DFT results

bare Cu(111) surface, isopropoxodimethylaluminium adsorbed on a full inhibitor layer of acetylacetone (enol) (bound by Hacac → C5H7O2* + ½ H2; 2.7 per nm²), 1.48 nm² supercell by transition-state theory on optB88-vdW//r²SCAN+rVV10 (remark: not checked against measurements; the inhibitors move aside, over an unknown barrier; with estimated vibrations) => decadic logarithm of the molecular desorption rate constant in s⁻¹ at 150 °C 2.2, decadic logarithm of the molecular desorption rate constant in s⁻¹ at 250 °C 5.4, decadic logarithm of the molecular desorption rate constant in s⁻¹ at 350 °C 7.5
clean W(110) surface versus an a-HfO2 surface with 6.7 OH groups per nm², initial uptake of tris(cyclopentadienyl)lanthanum with no inhibitor, at 10 Pa precursor by transition-state theory on r²SCAN+rVV10 (no better than guessing on published processes) (remark: this method missed its lab check on sticking probabilities; first steps on ideal surfaces, not a film's selectivity; one patch of a glass that a learned potential made; this approach missed its lab check on selectivity; uptake on W(110) may be too high) => decadic logarithm of the uptake rate ratio r(W(110))/r(HfO2) at 150 °C 0.0, decadic logarithm of the uptake rate ratio r(W(110))/r(HfO2) at 250 °C 0.0, decadic logarithm of the uptake rate ratio r(W(110))/r(HfO2) at 350 °C 0.0
(0001)-oriented Ru with a (2×2) superstructure of hcp-bound O (one O per four surface Ru atoms), tricarbonyl(trimethylenemethane)ruthenium adsorbed on a full inhibitor layer of aniline (bound by aniline → C6H6N* + ½ H2; 4.0 per nm²), less one molecule per cell,, 10 Pa gas pressure, 1.76 nm² cell by transition-state theory on r²SCAN+rVV10 (remark: not checked against measurements; with estimated vibrations) => log10(equilibrium coverage) of the molecularly adsorbed species at 250 °C, as a fraction of sites and with reactions neglected -4.5
amorphous MoO3 with 4.1 × 10¹⁴ OH/cm² (model of Mo native oxide), reaction Ru(tmm)(CO)3 → Ru(tmm)(CO)2* + CO (Ru(tmm)(CO)3 = tricarbonyl(trimethylenemethane)ruthenium) at a full inhibitor layer of 3-hexyne (bound by hexyne + H* → C6H11*; 2.7 per nm²), 1.46 nm² supercell by rev-vdW-DF2//r²SCAN+rVV10 (remark: not checked against measurements; an unconfirmed saddle; one patch of a glass that a learned potential made) => E_TS(inhibited) − E_TS(uninhibited), each at its best site 0.69 eV
amorphous HfO2 with 6.7 OH per nm², reaction C5H7O2* + H2O → Hacac + OH* at a full inhibitor layer of acetylacetone (enol) (bound by Hacac + OH* → C5H7O2* + H2O; 3.3 per nm²), 1.19 nm² cell by r²SCAN+rVV10 (remark: this method missed its lab check on layers' densities and losses; one patch of a glass that a learned potential made; the gaseous product is hardly bound there) => E(adsorbed products) − E(separated reactants) 1.09 eV
Si(100)-(2×1), with one Cl on each dimer atom, reaction Cl* + Hf(NEtMe)4 → NEtMe* + HfCl(NEtMe)3 (Hf(NEtMe)4 = tetrakis(ethylmethylamido)hafnium), 1.18 nm² cell, gas at 10 Pa by transition-state theory on rev-vdW-DF2//r²SCAN+rVV10 (remark: this method missed its lab check on sticking probabilities; a lower path may exist; an electron probably moves on adsorption; crowded by its periodic images) => Arrhenius activation energy E_a with the adsorbed state as initial state, T = 250 °C 1.36 eV, decadic logarithm of the rate coefficient in s⁻¹ for reaction out of the adsorbed state at 250 °C -2.7
a-TiO2 (4.1 OH nm⁻²) bearing O-Ru(dmpd)* from O-H* + Ru(dmpd)2 → O-Ru(dmpd)* + Hdmpd, reaction Ru(dmpd)* + H2 → RuH* + Hdmpd, 1.46 nm² supercell by r²SCAN+rVV10 (remark: one patch of a glass that a learned potential made; the precursor's own reaction is doubtful) => product-state length of the newly formed Ru–H bond 1.56 angstrom
β-phase Si3N4 (0001) facet with areal densities [Cl] = 6.0 nm⁻² and [NH] = 6.0 nm⁻², reaction Cl* + RuO4 → RuO4Cl* (bound by one of its O in the place of that Cl), 10 Pa gas pressure, 1.50 nm² cell by transition-state theory on HSE06-D3(BJ)//r²SCAN+rVV10 (remark: r2SCAN+rVV10 missed its lab check on sticking probabilities; a lower path may exist; its electronic state is in doubt; the product can fall back, so it assumes a further step that takes 1 s) => log₁₀ of the net reaction rate per surface site (s⁻¹) at 150 °C, side reactions ignored -19.9, log₁₀ of the net reaction rate per surface site (s⁻¹) at 250 °C, side reactions ignored -16.1, log₁₀ of the net reaction rate per surface site (s⁻¹) at 350 °C, side reactions ignored -14.5, log₁₀ of the net reaction rate per surface site (s⁻¹) at 450 °C, side reactions ignored -14.1
bare W(110) surface, tetrakis(dimethylamido)zirconium adsorbed on a full inhibitor layer of aniline (bound by aniline → C6H6N* + ½ H2; 2.7 per nm²), less one molecule per cell,, 1.48 nm² supercell by r²SCAN+rVV10 (remark: not checked against measurements; its electronic state is in doubt) => molecular E_ads, negative for exothermic adsorption -1.04 eV
amorphous SiO2 with a surface F density of 4.1 nm⁻², reaction F* + MoOCl4 → MoOFCl4* (bound by one of its O in the place of that F), 10 Pa gas pressure, 1.45 nm² cell by transition-state theory on optB88-vdW//r²SCAN+rVV10 (remark: r2SCAN+rVV10 missed its lab check on sticking probabilities; one patch of a glass that a learned potential made; the product can fall back, so it assumes a further step that takes 1 s; the slab has a lower form; with estimated vibrations) => log₁₀ of the net reaction rate per surface site (s⁻¹) at 150 °C, side reactions ignored -12.9, log₁₀ of the net reaction rate per surface site (s⁻¹) at 250 °C, side reactions ignored -13.1, log₁₀ of the net reaction rate per surface site (s⁻¹) at 350 °C, side reactions ignored -13.3, log₁₀ of the net reaction rate per surface site (s⁻¹) at 450 °C, side reactions ignored -13.3
bare Mo(110) surface, reaction WCl5 → WCl4* + Cl*, 1.12 nm² supercell by r²SCAN+rVV10 (remark: a structure isn't fully relaxed) => d_TS(W–Cl) of the bond cleaved in the reaction 2.82 angstrom, lower bound on the magnitude of the imaginary vibrational frequency at the transition state 58 cm-1
TiN(111), with a full layer of O in the places of the next N, and H on one O in three, carrying the product of O-H* + WF6 → O-WF5* + HF, reaction WF5* + H2 → WHF4* + HF, 0.93 nm² cell by RPBE//r²SCAN+rVV10 (remark: not checked against measurements) => activation energy E_a referenced to the adsorbed state 1.95 eV, transition-state energy relative to the separated reactants 1.95 eV, E(adsorbed products) − E(separated reactants) 1.12 eV, reaction energy to the fully separated products, referenced to the separated reactants 1.13 eV, desorption energy of the gaseous by-product 0.01 eV
native oxide of tungsten, modeled as amorphous WO3 with 4.1 OH per nm², reaction C6H11O* + H2O → C6H12O + OH* at a full inhibitor layer of 3-hexyne (bound by hexyne + H* → C6H11*; 2.7 per nm²), 1.46 nm² supercell by r²SCAN+rVV10 (remark: this method missed its lab check on layers' densities and losses; one patch of a glass that a learned potential made) => activation energy E_a referenced to the adsorbed state 1.57 eV, transition-state energy relative to the separated reactants 1.12 eV, E(adsorbed products) − E(separated reactants) 0.04 eV, reaction energy to the fully separated products, referenced to the separated reactants 0.48 eV, desorption energy of the gaseous by-product 0.44 eV
chlorine-passivated Si0.5Ge0.5(100)-(2×1) surface with a single Cl on every dimer atom, reaction SiH3Cl → SiH3* + Cl* (opening one of the surface's Si-Ge bonds), 1.22 nm² supercell by rev-vdW-DF2//r²SCAN+rVV10 (remark: r2SCAN+rVV10 missed its lab check on barriers; a lower path may exist; one random arrangement of the alloy) => activation energy E_a referenced to the adsorbed state 2.20 eV, transition-state energy relative to the separated reactants 2.01 eV
La2O3(0001) (hexagonal, hydroxylated, 10.0 OH/nm²), reaction Ru(tmm)(CO)3 → RuC7H6O3* (in which the surface's O-H bond parts; Ru(tmm)(CO)3 = tricarbonyl(trimethylenemethane)ruthenium), 1.20 nm² supercell by r²SCAN+rVV10 (remark: this method missed its lab check on barriers; the slab has a lower form; the surface has many forms, and lower ones may exist) => transition-state energy relative to the separated reactants -0.19 eV
bare cubic TaN(100), distorted, reaction SiMe3(NMe2) → SiMe3* + NMe2* (SiMe3(NMe2) = (dimethylamino)trimethylsilane), 1.54 nm² supercell by r²SCAN+rVV10 (remark: the ideal slab's distortion is peculiar to this cell; the saddle may be that of another motion) => partial charge of the reacting Si atom at the transition state from Bader analysis 2.95 e, partial charge of the reacting N atom at the transition state from Bader analysis -1.38 e